Computed values

Crystal & System & Method & Remark & Length of the longest C-F bond within the adsorbed species [Å] & Cu–O bond distance in the adsorbate [Å] \\
\hline
Cu(hfac)2 adsorbed on Al/Cu-terminated θ-CuAl2(101) & hfac: hexafluoroacetylacetonate & rev-vdW-DF2 & a bond is so stretched that an adsorbate may be little more than its pieces; some starts fell apart, so it may be short-lived & 1.37 & 1.98 \\